Within DFT (PBE), w-BN (space group No. 186) ((0001) plane strained biaxially by -0.75%) is found to have an elastic strain energy of 2.616 meV/atom and a mean in-plane stress (negative in compression) of -8.100 GPa.
CsRbAgSbCl6 (space group F-43m) was studied in DFT (LDA), where its calculated minimum direct band gap equals 2.210 eV.